Calculations on Cu on Ga's site in zinc-blende GaP in F-43m (charge -1, spin 1/2, about C1 symmetry, nucleus: P with 1 Cu at 2.29 Å and 3 Ga at 2.32 to 2.35 Å, 2.29 Å from the atom with the most spin) with PBEsol on HSE06 geometries (remark: the isotropic part lacks core polarization; in a test radical the isotropic part was over 25% off the all-electron value) yield an isotropic hfcc a(³¹P) of 30.7 MHz and a ³¹P anisotropic hyperfine coupling constant b (A∥ = a + 2b) of 18.7 MHz. With DD-PBE0 on HSE06 geometries, we obtain for a pair made of cadmium incorporated on the indium sublattice and cadmium incorporated on the indium sublattice in zincblende InP in F-43m (charge -1, spin 1/2, about C2v symmetry, nucleus: P with 4 In at 2.56 to 2.57 Å, 8.34 Å from the atom with the most spin, mean of 2 alike) (remark: probably depends on the cell's size; the isotropic part lacks core polarization) an isotropic hfcc a(³¹P) of 6.02 MHz and a ³¹P anisotropic hyperfine coupling constant b (A∥ = a + 2b) of 10.4 MHz.